With HSE06, we obtain for Ru on Ge's site in Ge4SeS3 [P-1] (an ordered alloy, on the 2i site with 3 S neighbours at a mean 2.44 Å) (remark: a charge may not be stable) a ZPL position for hole capture by a center of charge -1 of 1.17 eV, a Franck–Condon shift for hole capture at charge -1 of 0.46 eV, a mean phonon energy Eph for capture of a hole by the -1 charge state of 20 meV, a lower bound to the Huang-Rhys S factor for hole capture at a centre in charge state -1 of 23.0, a classical hole capture barrier (q = -1) of 0.27 eV and a peak photon energy emitted if hole capture by the -1 charge state is radiative of 0.71 eV.
With r2SCAN with HSE06 band edges, we obtain for interstitial Si in InAl3P4 [P-43m] (an ordered alloy) (remark: a lower state may be missing; the guest may have taken a host atom's site) a ZPL of the conduction-band-to-defect transition (initial charge state +1) of 1.33 eV, a Franck-Condon shift dFC for capture of an electron by a center of charge +1 of 0.45 eV and a PL band width W(300 K) for electron capture by the +1 state of 0.38 eV.
With HSE06, we obtain for palladium at an interstitial site in tetragonal ordered Mg₀.₅Zn₀.₅Se [P4̄m2] (chemically ordered alloy) (remark: a lower state may be missing; this method missed its lab check on levels) a ZPL of the conduction-band-to-defect transition (initial charge state +1) of 2.14 eV, a Franck-Condon shift dFC for capture of an electron by a center of charge +1 of 0.89 eV, a photoluminescence peak energy for radiative recombination of a conduction-band electron with the defect in charge state +1 of 1.25 eV and a PL band width W(300 K) for electron capture by the +1 state of 0.51 eV.
With r2SCAN with HSE06 band edges, we obtain for iridium on the indium site in tetragonal ordered In₀.₅Al₀.₅P [P4̄m2] a ZPL position for hole capture by a center of charge -1 of 1.38 eV, a Franck–Condon shift for hole capture at charge -1 of 0.14 eV, a mean phonon energy Eph for capture of a hole by the -1 charge state of 36 meV, a lower bound to the Huang-Rhys S factor for hole capture at a centre in charge state -1 of 4.1, a classical hole capture barrier (q = -1) of 2.65 eV and a full width at half maximum of the emission band at 300 K for hole capture at charge -1 of 0.22 eV.
With HSE06, we obtain for iridium on the gallium site in α-gallium(III) oxide a ZPL position for hole capture by a center of charge 0 of 2.40 eV, a Franck–Condon shift for hole capture at charge 0 of 0.81 eV, a mean phonon energy Eph for capture of a hole by the 0 charge state of 74 meV, a lower bound to the Huang-Rhys S factor for hole capture at a centre in charge state 0 of 10.9, a classical hole capture barrier (q = 0) of 0.78 eV and a peak photon energy emitted if hole capture by the 0 charge state is radiative of 1.59 eV.
With HSE06, we obtain for Ag on Al's site in GaAl3P4 [P-43m] (an ordered alloy) a ZPL of the conduction-band-to-defect transition (initial charge state -1) of 1.11 eV, a Franck-Condon shift dFC for capture of an electron by a center of charge -1 of 0.17 eV, a mean energy of the phonons coupled to electron capture by a center of charge -1 of 35 meV, a lower bound to the Huang-Rhys S factor for electron capture at a centre in charge state -1 of 4.9, a classical energy barrier to non-radiative electron capture by the defect in charge state -1 of 1.27 eV and a photoluminescence peak energy for radiative recombination of a conduction-band electron with the defect in charge state -1 of 0.93 eV.
With HSE06, we obtain for carbon on the silicon site in α-silicon nitride (Wyckoff position 6c, coordinated by 4 N at an average distance of 1.74 Å) a ZPL position for hole capture by a center of charge -1 of 4.44 eV, a Franck–Condon shift for hole capture at charge -1 of 1.28 eV, a mean phonon energy Eph for capture of a hole by the -1 charge state of 78 meV, a lower bound to the Huang-Rhys S factor for hole capture at a centre in charge state -1 of 16.3, a classical hole capture barrier (q = -1) of 1.96 eV and a peak photon energy emitted if hole capture by the -1 charge state is radiative of 3.16 eV.
With HSE06, we obtain for Er on Ba's site in rhombohedral BaTiO3 [R3m] (remark: this method missed its lab check on levels) a ZPL position for hole capture by a center of charge 0 of 3.58 eV, a Franck–Condon shift for hole capture at charge 0 of 1.00 eV, a mean phonon energy Eph for capture of a hole by the 0 charge state of 78 meV, a lower bound to the Huang-Rhys S factor for hole capture at a centre in charge state 0 of 12.9, a classical hole capture barrier (q = 0) of 1.67 eV and a peak photon energy emitted if hole capture by the 0 charge state is radiative of 2.58 eV.